{"formula": "YAlN2", "sg": "P3m1", "xc": "GGA-PBEsol", "hole mass (harmonic mean over directions) [m_e]": 1.718}
{"formula": "SnAg4SrO4", "sg": "C2", "xc": "r2SCAN+rVV10", "hole mass (harmonic mean over directions) [m_e]": 1.530}
{"formula": "ZnCdMg2O4", "sg": "P4/mmm", "xc": "r²SCAN", "remark": "doubtful", "hole mass (harmonic mean over directions) [m_e]": 0.652}
{"formula": "ScGe2SbTe5", "sg": "P3m1", "xc": "rVV10", "hole mass (harmonic mean over directions) [m_e]": 0.167}
{"formula": "WPb3O5BrCl", "sg": "Cmcm", "case": "biaxial ε_∥ = -2%, (010) plane", "xc": "GGA-PBE", "hole mass (harmonic mean over directions) [m_e]": 0.840, "energy relative to the unstrained cell [meV/atom]": 4.279, "mean in-plane stress, positive in tension [GPa]": -1.728}
{"formula": "CsF", "case": "2D sheet", "xc": "GGA-PBEsol", "hole mass (harmonic mean over directions) [m_e]": 1.286}
{"formula": "TiAl2SrO6", "sg": "R32", "xc": "GGA-PBE", "hole mass (harmonic mean over directions) [m_e]": 1.389}
{"formula": "anti-Ruddlesden–Popper Ca4As2O", "sg": "I4/mmm", "case": "uniaxial strain ∥ [001]: -1%", "xc": "TPSS", "hole mass (harmonic mean over directions) [m_e]": 0.406}
{"formula": "Ga3InO6", "sg": "R3", "xc": "GGA-PBE", "remark": "doubtful", "hole mass (harmonic mean over directions) [m_e]": 1.520}
{"formula": "RbNiF3", "sg": "Pm-3m", "xc": "GGA-PBEsol", "remark": "doubtful", "hole mass (harmonic mean over directions) [m_e]": 8.561}
{"formula": "Ti2SnSrO6", "sg": "P4/mmm", "xc": "LDA", "remark": "doubtful", "hole mass (harmonic mean over directions) [m_e]": 0.794}
{"formula": "InAlN2", "sg": "Cm", "xc": "LDA", "hole mass (harmonic mean over directions) [m_e]": 0.402}